SrAuCuSi2 in I-4m2, +1.6% uniaxial strain along [001], other dimensions held
functional: HSE06
remark: without LO-TO splitting
highest phonon wavenumber at q = 0 (without LO–TO splitting): 351 1/cm